GaP (gallium phosphide), vacancy–Te complex (v(Ga)–Te(P)), charge +1, spin 3/2, about C3v symmetry, nucleus: P with 3 Ga at 2.35 to 2.37 Å, with the most spin, mean of 3 alike by HSE06 (remark: the ground state is unsure; the isotropic part lacks core polarization) → principal ³¹P hyperfine value (smallest in size) 36.3 MHz, principal ³¹P hyperfine value (middle in size) 36.4 MHz, principal ³¹P hyperfine value (largest in size) 253 MHz